Simulation summary

Formula  Space group  Case  Functional  Remark  Result
the gas-phase dissociative ionization e⁻ + WO2(NH2) → WO(NH2) + O⁺ + 2 e⁻  -  -  B2GP-PLYP-D3(BJ)//ωB97X-D3(BJ)  not checked against measurements  Eth (thermochemical, 0 K) 21.32 eV
amorphous HfO2 on amorphous InGaZn4O7  -  O atom (bonded to 3 Zn at 1.96 to 2.09 Å and 1 Hf at 2.21 Å; 1.5 Å into the amorphous InGaZn4O7 from the interface) in a stack  r2SCAN ΔSCF on HSE06 geometries  atoms' shifts narrowly missed their lab check; one small model of the interface  core-level shift (CLS) of O 1s from its mean binding energy at interior sites of the amorphous InGaZn₄O₇ -0.63 eV
an N vacancy near the interface of Si3N4 on Si(001)  -  0.5 Å into the Si from interface 2, at a site bonded to 3 Si, Fermi level at the VBM of Si, against N2 molecules  HSE06 hybrid DFT  one site in one model; not checked against measurements  formation energy of the defect with charge q = +1 3.43 eV
AlN(10-10), with one NH2 on each top Al and one H on each top N  -  gain peak (mostly the rock of CH3 bonded to N) in the infrared difference spectrum (after less before, reacting groups only, field normal to the surface, 20 cm-1 line width) of the step N-H* + Hf(NMe2)4 → N-Hf(NMe2)3* + HNMe2, 0.9 nm² cell  r2SCAN+rVV10  not checked against measurements; noisy force constants; the product may have lower forms  IR band strength gained per cell, quoted for a single line with the same peak height 8.7 km/mol
the gas-phase dissociative electron attachment e⁻ + SiFClBrI → SiFClI + Br⁻  -  -  PBE0-D3(BJ)//ωB97X-D3(BJ)  not checked against measurements  Eth (thermochemical, 0 K) 0.57 eV
the reaction HCl* + O* → OH* + Cl* on Si-terminated Mo5Si3(110)  -  -  optB88-vdW//rev-vdW-DF2  the same calculation in rev-vdW-DF2 missed its lab check  Ea relative to separately adsorbed reactants 0.12 eV
amorphous indium-zinc oxide (1:1 In:Zn)  -  In atom (bonded to 5 O; 3.46 Å from the defect) at an O vacancy holding one H (charge +1; as H on metal; the missing O was bonded to 3 In and 1 Zn; nearest metals Zn at 2.0 Å, In at 2.2 Å, In at 2.2 Å, In at 2.7 Å and Zn at 3.3 Å)  r2SCAN meta-GGA  not checked against measurements; a learned potential made the glass; without the cell's charged background, about 0.2 eV higher per unit of positive charge; with the core hole its sign may differ  initial-state In 1s binding energy relative to the average for indium in the defect-free film 0.36 eV; defect-induced initial-state shift in the In 1s binding energy of the same atom 0.04 eV
β-ZnPd  P4/mmm, No. 123  -  r2SCAN+SOC + Boltzmann transport  the same calculation in r2SCAN missed its lab check  phonon-limited electrical resistivity along a at 673 K 11.7 μΩ-cm; ρph along the c axis at 673 K 6.23 μΩ-cm; direction-averaged phonon-limited resistivity at 673 K 9.04 μΩ-cm
GaN (gallium nitride)  -  B_Ga-V_Ga pair, charge -2, spin 1/2, about C1 symmetry, nucleus: Ga with 4 N at 1.92 to 2.00 Å, 3.26 Å from the atom with the most spin  r2SCAN on HSE06 geometries  -  ⁶⁹Ga quadrupolar coupling constant CQ -7.26 MHz; Voronoi atomic spin population ρ -0.002 electrons
non-resonant production of the fragment ion pair Fe⁻ + CO⁺ by electron impact on gaseous Fe(CO)  -  -  CCSD(T)//ωB97X-D3(BJ)  not checked against measurements; a ground state's spin is unsure; the neutral has a lower form  Eth (thermochemical, 0 K) 14.15 eV
P21/c Hf₀.₅Zr₀.₅O₂ with 12.5% of the cations replaced by Sc, charge-balanced by O vacancies at 3.12% site concentration  -  clamped to the polar phase's (111) plane at +2% biaxial strain, in its own lowest orientation, one quasi-random Hf14Zr14Sc4O62 cell  r2SCAN+rVV10  -  mean BEC of Sc 3.89 e; mean BEC of Hf 5.14 e; mean BEC of Zr 5.21 e; mean BEC of O -2.59 e
ordered Hf₀.₅Zr₀.₅O₂  P-1, No. 2  Bi_Zr defect, an ordered alloy  DD-RSH-CAM  -  closest bismuth–oxygen distance, charge state +1 2.05 Å; off-center displacement of Bi (charge state +1) 0.04 Å; closest bismuth–oxygen distance, charge state -1 2.16 Å; off-center displacement of Bi (charge state -1) 0.08 Å
adsorbed NO on the Al/Sc-terminated (111) surface of Al₃Sc  -  1.16 nm² cell  rev-vdW-DF2  at best metastable in rev-vdW-DF2  Φ(θ = 6.9 nm⁻²) 6.31 eV; average Bader charge per adsorbate at a coverage of 6.9 nm⁻² -2.17 e
the reaction SiH* → H* + Si* on Ru(10-15)  -  -  rev-vdW-DF2  -  Si-H bond length in the transition state (breaking bond) 2.08 Å; TS imaginary mode frequency with a frozen slab (absolute value) 410 1/cm; q_ads(TS), net Bader charge 0.21 e
tetragonal (P4mm) BaTiO₃(001) sandwiched between SrO-terminated SrRuO₃(001) electrodes under short-circuit conditions  -  21 cation planes thick, ending in TiO2, cubic perovskite SrRuO3 strained to fit the film, abrupt single-domain model  TASK on r2SCAN+rVV10 geometries  the same calculation in r2SCAN+rVV10 missed its lab check; includes any change in the interface's bonding  change in electron Schottky barrier height on polarization reversal (P away from minus toward the electrode) 0.96 eV
the reaction NH3* + Cl* → NH2* + HCl* on Mo/Si-terminated tetragonal MoSi2(110)  -  -  rev-vdW-DF2  -  N-H bond length in the transition state (breaking bond) 1.68 Å; H-Cl separation at the saddle point for the nascent bond 1.39 Å; TS imaginary mode frequency with a frozen slab (absolute value) 320 1/cm; q_ads(TS), net Bader charge -0.71 e; zero-point vibrational energy correction to the forward reaction barrier -0.15 eV
YB12  Fm-3m  r2SCAN structure  r2SCAN+SOC  -  vF (Fermi-surface average) 10.9 ×10⁵ m/s
In-Ga-Zn oxide (amorphous, 5:1:6 metal atomic ratio)  -  O atom (bonded to 2 In and 2 Zn; to 2 In and 1 Zn without the defect; 3.50 Å from the defect) at an O vacancy holding one H (charge +1; as H on metal; the missing O was bonded to 2 In and 2 Zn; nearest metals Zn at 2.0 Å, In at 2.2 Å, Zn at 2.2 Å, In at 2.3 Å and Ga at 3.7 Å)  r2SCAN meta-GGA  such values missed their lab check; a learned potential made the glass  electric quadrupole coupling constant C_Q of the O-17 nucleus -3.42 MHz; asymmetry ηQ of the quadrupole coupling tensor 0.75
TiSi₂ (titanium silicide)  Fddd, No. 70  interstitial N diffusion, at the highest saddle for diffusion in three dimensions, N next to 2 Si and 2 Ti  r2SCAN meta-GGA  -  QTAIM atomic charge q(N) -1.84 e; volume of the N atom's Bader basin 10.9 Å³
SiH3 adsorbed on Si-terminated TaSi2(10-12) precovered with 9.2 Cl per nm²  -  1.53 nm² cell  r2SCAN+rVV10//rev-vdW-DF2  the same calculation in rev-vdW-DF2 missed its lab check on clean surfaces; the surface itself rearranges; the layer rearranges into a higher form than its reference, and a lower one may exist; may include a further rebuilding of the surface; the layer is metastable  ΔEf [SiH₄(g)/H₂(g) reference] 0.62 eV; change in adsorbate binding energy from the clean surface (positive = weakened, negative = strengthened) 1.60 eV
clean GaN (11-20)  -  reaction Be (adatom) + Ga (top layer) → Be (top layer) + Ga (adatom) (an adatom's exchange into the top layer), 1.14 nm² cell  RPBE//r2SCAN+rVV10  not checked against measurements  energy of reaction -2.02 eV
anatase TiO2 with 2 Al for Ti and 2 F for O in 8 formula units  -  lowest arrangement found, stress-free  HSE06 on r2SCAN+rVV10 geometries  the same calculation in r2SCAN+rVV10 missed its lab check; these methods wrongly put other TiO2 phases below rutile  relative phase energy E − E(rutile) -23.1 meV per formula unit
isolated neutral Br–Ru atom pair  -  lowest electronic state found, relative to the separate atoms  scalar-relativistic ωB97M-V  not checked against measurements  interatomic potential energy U(r) at r = 0.7 Å 731.9 eV; interatomic potential energy U(r) at r = 0.8 Å 454.2 eV; interatomic potential energy U(r) at r = 0.9 Å 286.4 eV; interatomic potential energy U(r) at r = 1 Å 179.9 eV; interatomic potential energy U(r) at r = 1.1 Å 112.4 eV; interatomic potential energy U(r) at r = 1.2 Å 70.40 eV
clean tungsten (110) surface  -  reaction [C2H3O2]* + WCl5 → Cl* + [C2H3O2]WCl4* at a full inhibitor layer of acetic acid (bound by AcOH → C2H3O2* + ½ H2; 7.4 per nm²), 1.48 nm² cell  rev-vdW-DF2//r2SCAN+rVV10  not checked against measurements; from a constrained structure, not a true saddle; the adsorbed precursor is ionized, so this holds only at about one per cell  activation barrier from the adsorbed state 4.28 eV
the product complex of the gas-phase ligand exchange WCl6 + Zn(C2H5)2 → W(C2H5)Cl5 + Zn(C2H5)Cl  -  singlet  PW6B95-D3(BJ)//ωB97X-D3(BJ)  not checked against measurements  enthalpy relative to the separated reactants at 298 K -105.0 kJ mol⁻¹
EtOH adsorbed on Si0.5Ge0.5(100), with OH on each dimer's Si and H on its Ge, on alternate sides of the row  -  coverage 0.82 per nm², intact  r2SCAN+rVV10  not checked against measurements; one random arrangement of the alloy  adsorption energy, defined as E(adsorbate/surface) − E(surface) − E(free adsorbate) -0.75 eV
the reaction Rh(PF3)3* → Rh(PF3)2* + PF3* on Si-terminated MnP-type RhSi(011) (axes b < a < c)  -  -  rev-vdW-DF2  this method missed its lab check  Ea from the adsorbed reactant 0.69 eV
isolated neutral O–Pd atom pair  -  lowest electronic state found, relative to the separate atoms  scalar-relativistic CCSD(T)  not checked against measurements  interatomic potential energy U(r) at r = 0.3 Å 2834.1 eV; interatomic potential energy U(r) at r = 0.35 Å 1932.7 eV; interatomic potential energy U(r) at r = 0.4 Å 1373.8 eV; interatomic potential energy U(r) at r = 0.45 Å 1005.1 eV; interatomic potential energy U(r) at r = 0.5 Å 740.4 eV; interatomic potential energy U(r) at r = 0.6 Å 398.7 eV
freestanding (100)-oriented antipolar Pbca HfO₂ thin film with a thickness of 6 cation layers  -  indexed on a 10.0 × 5.2 × 5.0 Å cell, with 2 NH3 taken up on each face per 26 Å² cell  r2SCAN+rVV10  not checked against measurements  relative change in interlayer spacing from the bulk value for cation layers 1 and 2 (layer 1 at the surface, mean of the two faces) -0.6 %; relative change in interlayer spacing from the bulk value for cation layers 2 and 3 (layer 1 at the surface, mean of the two faces) 0.0 %; relative change in interlayer spacing from the bulk value for cation layers 3 and 4 (layer 1 at the surface, mean of the two faces) -0.1 %
the gas-phase oxidative addition RuCl2(CO)2 + H2 → RuH2Cl2(CO)2  -  -  ωB97X-D3(BJ)  -  q_Hirshfeld(Ru) in the first reactant 0.47 e; d(H–H) of the reacting bond in the second reactant 0.76 Å; Mayer bond order for the H-H bond of the second reactant that undergoes reaction 1.00
[Fe(C₃H₅NO₂S)(H₂O)₃]⁺(aq)  -  octahedral, sextet, ligand bound by 1 amine N, 1 carboxyl O and 1 thiol S; ligand, in any protonation state: L-cysteinate  B3LYP-D4/C-PCM with no outer waters  a ligand is largely a radical, so the oxidation state is only formal  harmonic wavenumber of the highest-frequency mode 3818 1/cm
α-cristobalite SiO₂(101) surface with 4.9 single silanol groups per nm²  -  C atom (in C4H10AlO4; bonded to 3 H and O) of the adsorbed product of the step O-AlMe(OiPr)* + O3 → O-Al(OiPr)(OOOMe)* (earlier: AlMe2(OiPr) monomer binds at O-H and loses Me as CH4), coverage 0.61 per nm²  HSE06 ΔSCF on r2SCAN+rVV10 geometries  its lab check passed, but had no case like this; the product may have lower forms  C 1s BE (vs. E_vac of the adsorbate-free surface, one-point calibration to experiment) 292.70 eV